Calculated properties

## Y2RuIrIn (Imm2)
r2SCAN results
unscreened plasma energy of free electrons: 3.33 eV
least unscreened plasma energy over polarisations: 3.19 eV
lowest plasmon: 12.99 eV
sunlight absorbed by an opaque piece: 46 %
daylight through a 10 nm film: 27 %
width of hyperbolic range: 0.00 eV

## BaSrPt2 (P-6m2)
r2SCAN results
unscreened plasma energy of free electrons: 1.86 eV
least unscreened plasma energy over polarisations: 1.52 eV
lowest plasmon: 7.81 eV
sunlight absorbed by an opaque piece: 58 %
daylight through a 10 nm film: 56 %
width of hyperbolic range: 0.00 eV

## orthorhombic MgZn2Ga (Cmcm)
r2SCAN results
unscreened plasma energy of free electrons: 5.89 eV
least unscreened plasma energy over polarisations: 4.84 eV
lowest plasmon: 12.95 eV
plasmonic quality −ε1/ε2 at 633 nm: 0.16
sunlight absorbed by an opaque piece: 29 %
daylight through a 10 nm film: 8 %

## tetragonal Pd6AgSb (P4/mmm)
r2SCAN results
unscreened plasma energy of free electrons: 4.49 eV
plasmonic quality −ε1/ε2 at 633 nm: 0.44
sunlight absorbed by an opaque piece: 35 %
daylight through a 10 nm film: 24 %
width of hyperbolic range: 0.00 eV
mean interband ε2 from 800 to 2500 nm: 48

## HfRhIr2 (P4/mmm)
r2SCAN results
unscreened plasma energy of free electrons: 6.12 eV
least unscreened plasma energy over polarisations: 5.61 eV
plasmonic quality −ε1/ε2 at 633 nm: 0.11
sunlight absorbed by an opaque piece: 39 %
daylight through a 10 nm film: 24 %
width of hyperbolic range: 0.00 eV

## hexagonal BaPt4B (P6/mmm)
r2SCAN results
unscreened plasma energy of free electrons: 3.34 eV
least unscreened plasma energy over polarisations: 2.52 eV
lowest plasmon: 23.40 eV
sunlight absorbed by an opaque piece: 44 %
daylight through a 10 nm film: 23 %
width of hyperbolic range: 0.00 eV

## tetragonal Ca2IrPt3Ga4 (P-4m2)
r2SCAN results
unscreened plasma energy of free electrons: 4.32 eV
least unscreened plasma energy over polarisations: 3.71 eV
lowest plasmon: 13.97 eV
plasmonic quality −ε1/ε2 at 633 nm: 0.27
sunlight absorbed by an opaque piece: 36 %
daylight through a 10 nm film: 25 %

## tetragonal Pt5Sn2 (P4/mmm)
r2SCAN results
unscreened plasma energy of free electrons: 3.02 eV
least unscreened plasma energy over polarisations: 2.88 eV
lowest plasmon: 20.04 eV
plasmonic quality −ε1/ε2 at 633 nm: 0.20
sunlight absorbed by an opaque piece: 37 %
daylight through a 10 nm film: 17 %

## monoclinic In5Ga4Bi2 (C2/m)
r2SCAN results
unscreened plasma energy of free electrons: 4.83 eV
least unscreened plasma energy over polarisations: 4.09 eV
lowest plasmon: 12.02 eV
plasmonic quality −ε1/ε2 at 633 nm: 0.66
sunlight absorbed by an opaque piece: 24 %
daylight through a 10 nm film: 13 %

## orthorhombic BaLaZn10 (Pmmm)
r2SCAN results
unscreened plasma energy of free electrons: 4.48 eV
least unscreened plasma energy over polarisations: 3.89 eV
lowest plasmon: 11.27 eV
plasmonic quality −ε1/ε2 at 633 nm: 0.07
sunlight absorbed by an opaque piece: 35 %
daylight through a 10 nm film: 15 %

## orthorhombic La2PdPtGe4 (Amm2)
r2SCAN results
unscreened plasma energy of free electrons: 4.17 eV
least unscreened plasma energy over polarisations: 2.84 eV
lowest plasmon: 13.21 eV
sunlight absorbed by an opaque piece: 44 %
daylight through a 10 nm film: 29 %
width of hyperbolic range: 0.00 eV

## tetragonal Ti3V2Zn (P4/mmm)
r2SCAN results
unscreened plasma energy of free electrons: 1.80 eV
lowest plasmon: 15.52 eV
sunlight absorbed by an opaque piece: 47 %
daylight through a 10 nm film: 24 %
width of hyperbolic range: 0.00 eV
mean interband ε2 from 800 to 2500 nm: 33

## tetragonal ScZr2Co2 (P4/mbm)
r2SCAN results
unscreened plasma energy of free electrons: 2.31 eV
least unscreened plasma energy over polarisations: 1.98 eV
lowest plasmon: 16.04 eV
plasmonic quality −ε1/ε2 at 633 nm: 0.05
sunlight absorbed by an opaque piece: 41 %
daylight through a 10 nm film: 20 %

## monoclinic V4W3Cr2 (C2/m)
r2SCAN results
unscreened plasma energy of free electrons: 5.75 eV
least unscreened plasma energy over polarisations: 5.58 eV
lowest plasmon: 11.33 eV
sunlight absorbed by an opaque piece: 35 %
daylight through a 10 nm film: 15 %
width of hyperbolic range: 0.00 eV

## Sc2PSe (R-3m)
r2SCAN results
unscreened plasma energy of free electrons: 4.41 eV
least unscreened plasma energy over polarisations: 3.47 eV
lowest plasmon: 1.51 eV
width of clear window above plasmon: 0.00 eV
sunlight absorbed by an opaque piece: 59 %
daylight through a 10 nm film: 54 %

## rhombohedral Y4MgAgAl2 (R-3m)
r2SCAN results
unscreened plasma energy of free electrons: 2.62 eV
lowest plasmon: 12.47 eV
plasmonic quality −ε1/ε2 at 633 nm: 0.03
sunlight absorbed by an opaque piece: 46 %
daylight through a 10 nm film: 25 %
width of hyperbolic range: 0.00 eV

## rhombohedral La2Au6Ga3 (R-3c)
r2SCAN results
unscreened plasma energy of free electrons: 2.59 eV
least unscreened plasma energy over polarisations: 2.42 eV
lowest plasmon: 11.99 eV
plasmonic quality −ε1/ε2 at 633 nm: 0.18
sunlight absorbed by an opaque piece: 39 %
daylight through a 10 nm film: 25 %

## monoclinic Ca5YSe6 (C2/m)
r2SCAN+rVV10 results
unscreened plasma energy of free electrons: 2.85 eV
lowest plasmon: 1.23 eV
width of clear window above plasmon: 2.36 eV
sunlight absorbed by an opaque piece: 73 %
daylight through a 10 nm film: 94 %
width of hyperbolic range: 0.00 eV

## ScCu2As2 (P-3m1)
r2SCAN results
unscreened plasma energy of free electrons: 4.83 eV
least unscreened plasma energy over polarisations: 4.75 eV
lowest plasmon: 16.98 eV
sunlight absorbed by an opaque piece: 53 %
daylight through a 10 nm film: 44 %
width of hyperbolic range: 0.00 eV

## monoclinic Y4PdPS2 (P2/m)
r2SCAN results
unscreened plasma energy of free electrons: 2.54 eV
least unscreened plasma energy over polarisations: 2.10 eV
lowest plasmon: 13.24 eV
sunlight absorbed by an opaque piece: 56 %
daylight through a 10 nm film: 44 %
width of hyperbolic range: 0.00 eV

## orthorhombic Y2Mg2Cu (Ibam)
r2SCAN results
unscreened plasma energy of free electrons: 2.61 eV
least unscreened plasma energy over polarisations: 2.48 eV
lowest plasmon: 11.39 eV
plasmonic quality −ε1/ε2 at 633 nm: 0.54
sunlight absorbed by an opaque piece: 35 %
daylight through a 10 nm film: 27 %

## orthorhombic LaY2Bi3 (Immm)
r2SCAN+rVV10 results
unscreened plasma energy of free electrons: 1.79 eV
lowest plasmon: 12.62 eV
sunlight absorbed by an opaque piece: 59 %
daylight through a 10 nm film: 33 %
width of hyperbolic range: 0.00 eV
mean interband ε2 from 800 to 2500 nm: 9.7

## monoclinic Sr3Au2Ge4 (C2/m)
r2SCAN results
unscreened plasma energy of free electrons: 2.87 eV
least unscreened plasma energy over polarisations: 1.68 eV
lowest plasmon: 12.29 eV
sunlight absorbed by an opaque piece: 55 %
daylight through a 10 nm film: 33 %
width of hyperbolic range: 0.13 eV

## MgCo3P2 (C2/m)
r2SCAN results
unscreened plasma energy of free electrons: 2.33 eV
least unscreened plasma energy over polarisations: 1.13 eV
lowest plasmon: 20.98 eV
sunlight absorbed by an opaque piece: 46 %
daylight through a 10 nm film: 26 %
width of hyperbolic range: 0.00 eV

## monoclinic Sc2Pd2Au (C2/c)
r2SCAN results
unscreened plasma energy of free electrons: 3.31 eV
least unscreened plasma energy over polarisations: 2.41 eV
lowest plasmon: 11.31 eV
plasmonic quality −ε1/ε2 at 633 nm: 0.02
sunlight absorbed by an opaque piece: 45 %
daylight through a 10 nm film: 32 %

## Mn3NiRh4 (Pmmm)
r2SCAN results
unscreened plasma energy of free electrons: 4.61 eV
least unscreened plasma energy over polarisations: 4.12 eV
lowest plasmon: 22.31 eV
sunlight absorbed by an opaque piece: 33 %
daylight through a 10 nm film: 12 %
width of hyperbolic range: 0.00 eV

## orthorhombic SrZn2 (Imma)
r2SCAN results
unscreened plasma energy of free electrons: 3.77 eV
least unscreened plasma energy over polarisations: 3.51 eV
lowest plasmon: 10.81 eV
plasmonic quality −ε1/ε2 at 633 nm: 0.21
sunlight absorbed by an opaque piece: 35 %
daylight through a 10 nm film: 24 %

## monoclinic Sc4Rh2In5 (P2/m)
r2SCAN results
unscreened plasma energy of free electrons: 3.86 eV
least unscreened plasma energy over polarisations: 2.90 eV
lowest plasmon: 12.38 eV
plasmonic quality −ε1/ε2 at 633 nm: 0.32
sunlight absorbed by an opaque piece: 37 %
daylight through a 10 nm film: 29 %

## tetragonal MgZrAs (P4/nmm)
r2SCAN results
unscreened plasma energy of free electrons: 4.91 eV
least unscreened plasma energy over polarisations: 4.04 eV
lowest plasmon: 16.95 eV
sunlight absorbed by an opaque piece: 50 %
daylight through a 10 nm film: 31 %
width of hyperbolic range: 0.00 eV

## monoclinic NiIr5Ga6 (P2/m)
r2SCAN results
unscreened plasma energy of free electrons: 5.14 eV
least unscreened plasma energy over polarisations: 4.04 eV
lowest plasmon: 20.48 eV
plasmonic quality −ε1/ε2 at 633 nm: 0.01
sunlight absorbed by an opaque piece: 42 %
daylight through a 10 nm film: 32 %

## ThOs2 (Fd-3m)
r2SCAN results
unscreened plasma energy of free electrons: 2.82 eV
plasmonic quality −ε1/ε2 at 633 nm: 0.31
sunlight absorbed by an opaque piece: 34 %
daylight through a 10 nm film: 22 %
mean interband ε2 from 800 to 2500 nm: 79

## rhombohedral Sc8As3NS3 (R-3m)
r2SCAN results
unscreened plasma energy of free electrons: 2.72 eV
least unscreened plasma energy over polarisations: 2.60 eV
lowest plasmon: 17.89 eV
sunlight absorbed by an opaque piece: 57 %
daylight through a 10 nm film: 49 %
width of hyperbolic range: 0.00 eV